Simulation summary

Formula	Symmetry	Method	avg. Bader charge (Cd) [e]	avg. Bader charge (Be) [e]	avg. Bader charge (S) [e]
CdBeS2	P-4m2	r²SCAN	0.91	1.68	-1.29